Simulation summary

compound	symmetry	theory	heat of formation [eV atom⁻¹]
ordered K<sub>0.5</sub>Li<sub>0.5</sub>AuI<sub>2</sub>	I222	r2SCAN+rVV10	-0.76
NaBa2Nb3O10	I-4m2	r²SCAN	-3.02